Computed values

With r2SCAN meta-GGA, we obtain for Sc2Ti3TaN6 (C2/m) an energy of formation of -1.91 eV/atom.

Calculations on LaYO2Se (P21/m) with r2SCAN meta-GGA yield an energy of formation of -3.39 eV/atom.

Calculations on SrMnPdAs2 (I-4m2) with r2SCAN meta-GGA yield an energy of formation of -0.83 eV/atom.

Calculations on orthorhombic intermetallic LaGa2Al (Amm2) with r2SCAN meta-GGA yield an energy of formation of -0.60 eV/atom.

With r2SCAN+rVV10, we obtain for rhombohedral ordered Sr2NI0.5Cl0.5 (R-3m) an energy of formation of -1.55 eV/atom.

With r2SCAN meta-GGA, we obtain for tetragonal intermetallic TiMnRuSn (I-4m2) an energy of formation of -0.37 eV/atom.

With r2SCAN+rVV10, we obtain for monoclinic thallium lead hafnium telluride (Tl2PbHfTe4) (C2/c) an energy of formation of -0.64 eV/atom.

With r2SCAN+rVV10, we obtain for monoclinic cesium lithium uranium sulfide (Cs2Li2US4) (C2/m) an energy of formation of -1.69 eV/atom.